Computed values

r2SCAN with HSE06 band edges run on ordered In0.5Al0.5P in P-4m2, No. 115, Cu replacing Al (remark: such peaks were too low in GaN; this method missed its lab check on levels) finished: emission peak energy for radiative hole capture in charge state -2 = 0.99 eV
r2SCAN with HSE06 band edges run on zinc blende ZnS in F-43m, No. 216, Bi replacing S (remark: such peaks were too low in GaN; this method missed its lab check on levels) finished: emission peak energy for radiative hole capture in charge state -1 = 1.51 eV
r2SCAN+rVV10 with HSE06 band edges run on cristobalite-like GeSe2 in I-42d, No. 122, Pt replacing Ge (remark: a lower state may be missing; such peaks were too low in GaN) finished: emission peak energy for radiative electron capture in charge state 0 = 1.12 eV
r2SCAN with HSE06 band edges + a polaron self-interaction correction run on ordered Mg0.25Zn0.75Se in P-43m, No. 215, Li replacing Mg, chemically ordered alloy (remark: such peaks were too low in GaN; this method missed its lab check on levels) finished: emission peak energy for radiative electron capture in charge state 0 = 1.76 eV